β-BW in Cmcm, no. 63, neutral B vacancy defect
functional: r2SCAN with the RPA's correction
RPA-corrected vacancy formation energy of the most electronegative element: 0.36 eV

hexagonal BaGeO9Si3 in P-6c2, no. 188
functional: hybrid DFT (HSE06)
calculated band gap: 6.06 eV

Zn4V2O9 in P21, Ag on Zn's site
functional: the study of a defect (r2SCAN, along one configuration coordinate)
full width at half maximum of the defect emission at 300 K: 0.57 eV
HR factor of the defect: 11.9

tetragonal Al2GeMgN4 in I-42m, no. 121, P-on-N substitution
functional: the study of a defect in HSE06 (on r2SCAN's structures)
depth of the defect donor level from the conduction band edge (HSE06 hybrid functional): 3.69 eV
HSE06 energy separation between the deepest defect level and the nearest band edge: 1.03 eV

hexagonal Mn2Zr(10-12) in P6_3/mmc, no. 194
functional: DFT (r2SCAN)
vacuum work function: 3.66 eV

orthorhombic CoNbRu in Ama2, no. 40, spin-unpolarized
functional: DFT (r2SCAN)
atomic volume: 13.9 Å³ per atom

tetragonal HfPd5Si in P4/mmm, no. 123
functional: DFT (r2SCAN)
heat of formation: -0.82 eV atom⁻¹

orthorhombic Al2La5 in Ibam, no. 72
functional: DFT (r2SCAN)
heat of formation: -0.25 eV atom⁻¹

Al7VSi8O28 in P1
functional: DFT (r2SCAN)
remark: the magnetic order is undecided
magnetic moment per atom: 0.05 μB/atom

rock-salt ScBi in Fm-3m, (100) surface
functional: DFT (r2SCAN)
vacuum work function: 4.12 eV

LuPdGa in Pnma, neutral Ga vacancy
functional: DFT (r2SCAN)
ΔM_tot per vacancy: 0.00 Bohr magnetons

CeZnGe2 in I4/mmm
functional: DFT (r2SCAN)
G-modulus: 40 GPa
Young's modulus: 99 GPa